With r²SCAN, we obtain for zirconium oxide (ZrO$_2$) [Pca2$_1$, orthorhombic] (polar orthorhombic structure with a > c > b, pulled along [001], all other stress components relaxed to zero) a transverse strain (perpendicular to the load and to [100], at 1% tensile strain) of -0.3 %, a transverse strain (perpendicular to the load and to [100], at 2.5% tensile strain) of -0.7 %, a transverse strain (perpendicular to the load and to [100], at 5% tensile strain) of -1.5 %, a transverse strain (perpendicular to the load and to [100], at 6.2% tensile strain) of -2.0 %, a transverse strain (perpendicular to the load and to [100], at 7.5% tensile strain) of -2.5 % and a transverse strain (perpendicular to the load and to [100], at 7.9% tensile strain) of -2.7 %.
Calculations on an ordered alloy with Ca substituting for 1 of 16 Cu atoms in Cu [Fm$\bar{3}$m, cubic] (neutral Cu$_{15}$Ca cell of space group Im-3m, uniaxial tension along [110], other stress components relaxed) with r²SCAN yield a transverse strain (along [001], at 7.5% tensile strain) of -7.4 % and a transverse strain (along [001], at 10% tensile strain) of -10.6 %.